r2SCAN meta-GGA predicts that the neutral point defect Si_W in WMoSiGe3 (space group Amm2) (supercell size: 36 atoms, reference: pure elements) has an E_f of 4.49 eV.
HSE06 hybrid DFT gives the neutral point defect V_Zn in Zn2Ga (space group I4/mmm) (supercell of 27 atoms, under gallium-rich conditions) (remark: doubtful: it includes the strain energy of another functional's geometry) an E_f of 0.48 eV.
r2SCAN+D3(BJ) gives the neutral point defect V_Cu (site 5 of 6) in Mg3Cu8Zn (space group Cm) (supercell size: 36 atoms, reference: pure elements) (remark: doubtful: it includes the strain energy of another functional's geometry) an E_f of 1.26 eV.
r2SCAN meta-GGA gives a neutral Pt-on-Mn antisite in TaMnPt2 (space group P4/mmm) (32-atom cell, from the pure elements) an E_f of 0.27 eV.
r2SCAN meta-GGA gives the neutral point defect As_Sb in InAl4As4Sb (space group R3m) (supercell size: 40 atoms, reference: pure elements) an E_f of -0.86 eV.
HSE06 hybrid DFT gives the neutral point defect V_Al in Hf3AlC2 MAX phase (supercell size: 36 atoms, reference: pure elements) (remark: doubtful: it includes the strain energy of another functional's geometry) an E_f of 3.24 eV.
r2SCAN meta-GGA predicts that the neutral point defect Mg_Se (site 2 of 2) in MgMnSe2O8 (space group I-4m2) (supercell size: 36 atoms, reference: pure elements) has an E_f of -1.47 eV.
PET-OMat-S (machine-learned potential) gives the neutral point defect V_W in WPd6Zn (space group P4/mmm) (supercell size: 32 atoms, reference: pure elements) an E_f of 1.13 eV.
r2SCAN meta-GGA gives the neutral point defect Se_S in Al2S2Se (space group I41md) (supercell size: 40 atoms, reference: pure elements) an E_f of 0.49 eV.
MACE-MPA-0 (machine-learned potential) gives the neutral point defect As_i in Y2ScAs2 (space group P4/mbm) (supercell size: 30 atoms, reference: pure elements) an E_f of -1.06 eV.
vdW-DF2 predicts that the neutral point defect V_O in NpCuPO (space group P4/nmm) (supercell size: 32 atoms, reference: pure elements) (remark: doubtful: it includes the strain energy of another functional's geometry) has an E_f of 4.67 eV.
r2SCAN meta-GGA gives the neutral point defect V_Sn in Ti5Sn2 (space group C2/m) (supercell of 28 atoms, under tin-rich conditions) an E_f of 3.57 eV.